Calculated properties

compound	space group	case	functional	remark	result
In2SeS	P2/m	-	HSE06	doubtful	effective mass of electrons 0.30 mₑ
CaAg2Si2	Fmmm	-	r²SCAN	-	atomic volume 19.0 Å3/atom
Ba2PtPd3Ga4	C222	zinc substitutional on palladium (5-fold site), 1-in-9 replacement	HSE06	-	substitution energy E_sub 1.24 eV
CuGe	P63/mmc	neutral vacant germanium site, 32-atom host supercell	LDA	-	D(E) averaged from about 0.4 eV below to about 0.4 eV above E_F 0.335 states/eV per atom
In4AlP3As2	Imm2	neutral aluminum antisite on the arsenic site, 30-atom host supercell	r²SCAN	-	mean outward relaxation of the nearest neighbours around the defect 0.037 Å; largest host-atom relaxation distance 0.196 Å
Ga5AlP4As2	Cm	-	HSE06	-	lattice parameter a 6.780 Å; unit cell dimension b 11.75 Å; length of lattice vector c 6.782 Å; ρ_calc 4.233 g/cm³; average nearest-neighbor distance 2.380 Å; interaxial angle β in the conventional cell 109.4 °
CoTi2S4	C2/m	(100) face, 16.4 Å slab	HSE06	doubtful	workfunction 2.88 eV
AgAlTe2 (silver aluminium telluride)	I-42d	mercury substitutional on silver, 1-in-8 replacement	revTPSS	-	computed energy gap between occupied and unoccupied states 0.000 eV